Simulation summary

With r2SCAN+rVV10, we obtain for a film of trigonal SrZn2As2 (0001) on hexagonal Sr3GaN3 (0001) a work of separation W_sep of 1.86 J m-2, a shortest nearest-neighbor distance across the interface of 2.05 Å and an interface dipole potential of 2.16 eV. With r2SCAN+rVV10, we obtain for P42/nmc ZrO2(001) on P-1 Ca2V2O7(101) a work of separation W_sep of 0.870 J m-2, a shortest nearest-neighbor distance across the interface of 2.10 Å and an interface dipole potential of 1.82 eV. With r2SCAN+rVV10, we obtain for Pmc21 InGaN2(010) [wurtzite (10-10)] on Fd-3m Si(100), fit 2 a work of separation W_sep of 2.28 J m-2, a shortest nearest-neighbor distance across the interface of 1.78 Å and an interface dipole potential of -0.548 eV. Calculations on a film of cubic CoGa (110) on orthorhombic HfSi2 (021) with r2SCAN+rVV10 yield a work of separation W_sep of 2.94 J m-2, a shortest nearest-neighbor distance across the interface of 2.12 Å and a work function of CoGa minus that of HfSi2 of 0.139 eV. Calculations on a film of cubic AlAs (110) on trigonal CaI2 (0001) with r2SCAN+rVV10 yield a work of separation W_sep of 0.183 J m-2, a shortest nearest-neighbor distance across the interface of 3.90 Å and an interface dipole potential of 0.216 eV. Calculations on Fd-3m Ge(110) on Pnma SrSnO3(001), fit 2 with r2SCAN+rVV10 yield a work of separation W_sep of 1.72 J m-2, a shortest nearest-neighbor distance across the interface of 1.79 Å and an interface dipole potential of 0.221 eV. With r2SCAN+rVV10, we obtain for a film of cubic PrHg (100) on orthorhombic Bi2MoO6 (100) (remark: this method failed a lab check: work of separation) a work of separation W_sep of 3.49 J m-2. With r2SCAN+rVV10, we obtain for a film of hexagonal Ti2AlC (0001) on cubic Ag (111) a work of separation W_sep of 3.29 J m-2, a shortest nearest-neighbor distance across the interface of 2.63 Å and a work function of Ti2AlC minus that of Ag of 0.296 eV.